DFT results

## Si2GeSn (Pmm2)
GFN1-xTB (tight binding) results
remark: without LO-TO splitting
highest phonon wavenumber at q = 0 (without LO–TO splitting): 458 cm-1

## GeSi2 (P-3m1), uniaxial [1-100] strain of +2.4%
GFN1-xTB (tight binding) results
V/N: 23.0 Å³ per atom

## MoReTe4 (Cm)
PBE+D3(BJ) results
a: 14.25 Å
unit cell dimension b: 3.389 Å
cell parameter along the c axis: 6.184 Å
ρ: 8.950 g/cm^3
average distance from each atom to its closest neighbor: 2.691 Å
β (conventional cell): 100.0 degrees

## Sn2GeSi (P-4m2)
DFT-PBEsol results
lowest zone-centre optic mode frequency (negative when imaginary): 55.15 cm-1

## KLi2AuO2 (I4mm), uniaxial [110] strain of +0.5%
SevenNet-0 (machine-learned potential) results
energy relative to the unstrained structure: 0.080 meV atom⁻¹
applied uniaxial stress (σ > 0 for tension): 0.319 GPa

## CuNbO3 (R-3c)
DFT-PBEsol results
reciprocal of the direction-averaged inverse hole effective mass: 2.069 m_e
shear modulus (VRH average): 43.18 GPa
Young's modulus (Voigt–Reuss–Hill average): 121.9 GPa
C11: 348.7 GPa
C12: 209.0 GPa
C13: 174.0 GPa

## TiSnS2Se2 (Pm), on the lattice of ZrSnS2Se2
PBE+D3(BJ) results
average distance from each atom to its closest neighbor: 2.530 Å
Ti-site bond length averaged over the 6 nearest neighbours: 2.546 Å

## Pb3Se2Te (Immm)
DFT-PBEsol results
a: 4.390 Å
unit cell dimension b: 6.237 Å
cell parameter along the c axis: 13.18 Å
ρ: 8.347 g/cm^3
average distance from each atom to its closest neighbor: 3.060 Å